LiAgGa2Se4 (space group I-4) by DFT-LDA → average volume per atom 23.0 Å³/atom
Pb4CdSe2Te3 (space group R3m, rhombohedral) by r²SCAN → average volume per atom 31.2 Å³/atom